Simulation summary

compound  symmetry  case  method  remark  result
Ag2CdGeTe2Se2  Fmm2  -  r2SCAN+rVV10  -  volume 29 Å³ per atom
AlPS4  P222  positive charge carriers (holes)  r2SCAN+SOC  -  Seebeck coefficient at 300 K (doping 1e+18 per cm³) 572 μV/K; Seebeck coefficient at 300 K (doping 1e+19 per cm³) 375 μV/K; Seebeck coefficient at 300 K (doping 1e+20 per cm³) 189 μV/K; Seebeck coefficient at 300 K (doping 1e+21 per cm³) 54 μV/K
Zn2V3O8  C2/m  -  r2SCAN+U and HSE06  -  strongest infrared line 294 cm-1; strongest infrared line's intensity 3521 km/mol; total infrared intensity 16198 km/mol; highest polar longitudinal frequency 825 cm-1
Rb2NiO2  I4/mmm  -  r2SCAN+U  -  rms displacement at 298 K (Rb, c) 0.140 Å; rms displacement at 298 K (Rb, perpendicular to c) 0.139 Å; rms displacement at 298 K (Ni, c) 0.124 Å; rms displacement at 298 K (Ni, perpendicular to c) 0.130 Å; rms displacement at 298 K (O, c) 0.127 Å; rms displacement at 298 K (O, perpendicular to c) 0.158 Å
4H-SiC  P63mc  -  r²SCAN  -  rms displacement at 298 K (Si, c) 0.050 Å; rms displacement at 298 K (Si, perpendicular to c) 0.049 Å; rms displacement at 298 K (C, c) 0.054 Å; rms displacement at 298 K (C, perpendicular to c) 0.054 Å
Ca4NiO6  R-3c  -  r2SCAN+U+SOC  The holes are so heavy that they may hop rather than move in bands, which the calculation assumes  undoped Seebeck coefficient with scattering by density of states (900 K) -862 μV/K
ZnAlON  Pmc21  -  r²SCAN  -  electronic permittivity 4.17; ionic permittivity 4.84; refractive index 2.04; birefringence 0.077; reflectance below the gap 0.117; electronic polarisability 5.41 Å³ per formula unit
lithium niobite (LiNbO2)  -  -  r²SCAN  -  mean phonon frequency (Li) 336 cm-1; mean phonon frequency (Nb) 291 cm-1; mean phonon frequency (O) 467 cm-1
AgCuHgSiS4  I-4  -  r²SCAN  -  percent change of axes for 1 percent of volume (a) 0.29; percent change of axes for 1 percent of volume (c) 0.43
LuZnSn2  P4/nmm  -  r²SCAN  -  phonon-limited resistivity at 300 K 26 μΩ cm
Li4GeO4  Cmcm  at 600 K  r²SCAN  -  lattice thermal conductivity (a) 4.8 W/(m K); lattice thermal conductivity (b) 4.3 W/(m K); lattice thermal conductivity (c) 5.8 W/(m K)
Rb3PdF5  P4/mbm  positive charge carriers (holes)  HSE06+SOC  The holes are so heavy that they may hop rather than move in bands, which the calculation assumes  Seebeck coefficient at 600 K (doping 1e+18 per cm³) 839 μV/K; Seebeck coefficient at 600 K (doping 1e+19 per cm³) 641 μV/K; Seebeck coefficient at 600 K (doping 1e+20 per cm³) 442 μV/K; Seebeck coefficient at 600 K (doping 1e+21 per cm³) 241 μV/K
BaLaAuTe2Se  Cmcm  electrons  HSE06+SOC  -  highest power factor over relaxation time (with a coefficient of at least 100 microvolt per K, 300 K) 3.9 ×10¹⁰ W/(m K² s); highest power factor over relaxation time (with a coefficient of at least 100 microvolt per K, 600 K) 15 ×10¹⁰ W/(m K² s)
Y3ScO6  Cmc21  at 300 K  r²SCAN  -  lattice thermal conductivity within one 100 nm grain (a) 3.0 W/(m K); lattice thermal conductivity within one 100 nm grain (b) 2.6 W/(m K); lattice thermal conductivity within one 100 nm grain (c) 4.0 W/(m K)
KMgBi  P4/nmm  -  r2SCAN+SOC  The undoped crystal's own electrons and holes change the coefficient by 10 μV/K or more up to 10¹⁸ per cm³ at 600 K and up to 10¹⁹ at 900 K, and the second set's often at heavier doping and lower temperature too. Those values, of which some even have their sign reversed, hang on the gap, and on giving electrons and holes the same relaxation time. r2SCAN usually makes a gap too narrow. HSE06 gives these bands a gap of 0.46 eV  undoped carriers of each sign (300 K) 3.1e+14 per cm³; undoped carriers of each sign (600 K) 9.5e+16 per cm³; undoped carriers of each sign (900 K) 8.8e+17 per cm³
Cu2HgGeSe3S  Cm  positive charge carriers (holes)  r2SCAN+SOC  The undoped crystal's own electrons and holes change the coefficient by 10 μV/K or more up to 10¹⁹ per cm³ at 300 K, up to 10²⁰ at 600 K and up to 10²⁰ at 900 K, and the second set's often at heavier doping and lower temperature too. Those values, of which some even have their sign reversed, hang on the gap, and on giving electrons and holes the same relaxation time. r2SCAN usually makes a gap too narrow. HSE06 gives these bands a gap of 0.58 eV  highest power factor over relaxation time (300 K) 13 ×10¹⁰ W/(m K² s); highest power factor over relaxation time (600 K) 40 ×10¹⁰ W/(m K² s); highest power factor over relaxation time (900 K) 66 ×10¹⁰ W/(m K² s)